Computed values

We ran r2SCAN on monoclinic Na<sub>3</sub>Sm<sub>2</sub>B<sub>3</sub>O<sub>9</sub> (Cm) and found that its mass density is 4.62 g cm⁻³ and its energy relative to competing phases is -7 meV atom⁻¹.

When tetragonal Ga<sub>3</sub>AgLi<sub>2</sub> (I4<sub>1</sub>/amd) is calculated with r2SCAN, the mass density is 5.78 g cm⁻³, the energy relative to competing phases is 79 meV atom⁻¹, the cohesive energy per atom is 2.62 eV per atom and the D(E<sub>F</sub>) is 0.23 per eV per atom.

We ran r2SCAN on rhombohedral Zn<sub>2</sub>BaLi<sub>2</sub> (R-3m) and found that its mass density is 3.75 g cm⁻³, its energy relative to competing phases is 39 meV atom⁻¹, its cohesive energy per atom is 1.76 eV per atom and its D(E<sub>F</sub>) is 0.54 per eV per atom.

We ran r2SCAN on hexagonal ThAgRbF<sub>6</sub> (P-6) and found that its mass density is 6.08 g cm⁻³, its energy relative to competing phases is 39 meV atom⁻¹ and its cohesive energy per atom is 5.06 eV per atom.

We ran r2SCAN on triclinic AgNaAs<sub>2</sub>S<sub>4</sub> (P1) and found that its mass density is 3.88 g cm⁻³ and its cohesive energy per atom is 3.10 eV per atom.

We ran r2SCAN+rVV10 on tetragonal CdRbCs<sub>2</sub>I<sub>4</sub>Cl (I4/mcm) and found that its mass density is 4.36 g cm⁻³ and its cohesive energy per atom is 2.72 eV per atom.

When monoclinic VZnNaO<sub>4</sub> (Pc) is calculated with r2SCAN, the mass density is 3.14 g cm⁻³, the energy relative to competing phases is 14 meV atom⁻¹ and the cohesive energy per atom is 4.89 eV per atom.

We ran r2SCAN+rVV10 on c-Na<sub>3</sub>SbS<sub>4</sub> and found that its mass density is 2.94 g cm⁻³, its energy relative to competing phases is -15 meV atom⁻¹ and its cohesive energy per atom is 3.25 eV per atom.

In the lab, SiSe2 (Ibam) shows a density of 3.65 g/cm³. We ran r2SCAN+D4 on orthorhombic SiSe<sub>2</sub> and found that its mass density is 3.62 g cm⁻³ and its energy relative to competing phases is 12 meV atom⁻¹.

We ran r2SCAN+rVV10 on tetragonal SnInNa<sub>2</sub> (P4/mmm) and found that its mass density is 4.60 g cm⁻³, its energy relative to competing phases is 72 meV atom⁻¹, its cohesive energy per atom is 2.29 eV per atom and its D(E<sub>F</sub>) is 0.39 per eV per atom.

When cubic ScH<sub>3</sub> (Pm-3n) is calculated with r2SCAN, the mass density is 2.89 g cm⁻³, the energy relative to competing phases is 104 meV atom⁻¹ and the cohesive energy per atom is 3.26 eV per atom.

We ran r2SCAN+rVV10 on tetragonal spinel NbZnLiO<sub>4</sub> and found that its mass density is 4.99 g cm⁻³, its energy relative to competing phases is 1 meV atom⁻¹ and its cohesive energy per atom is 5.57 eV per atom.

We ran r2SCAN on monoclinic K<sub>2</sub>CN<sub>2</sub> (P2<sub>1</sub>) and found that its mass density is 2.03 g cm⁻³, its energy relative to competing phases is 26 meV atom⁻¹ and its cohesive energy per atom is 4.35 eV per atom.

When Zr5CuSb3 (P63/mcm) is calculated with r2SCAN, the mass density is 7.86 g cm⁻³, the energy relative to competing phases is -60 meV atom⁻¹, the cohesive energy per atom is 5.22 eV per atom and the D(E<sub>F</sub>) is 0.48 per eV per atom.

When Rb2Hg3Sn2F12 (R-3) is calculated with r2SCAN+rVV10, the mass density is 6.26 g cm⁻³ and the cohesive energy per atom is 3.57 eV per atom.

We ran r2SCAN on orthorhombic CoLiRbH<sub>5</sub> (Pmmm) and found that its mass density is 2.51 g cm⁻³ and its cohesive energy per atom is 2.53 eV per atom.